Calculated properties

With HSE06 with spin-orbit coupling where it matters, over all directions, we obtain for GaO4P (P2/c) (carriers: electrons) a conduction-band effective mass of 0.51 m_0.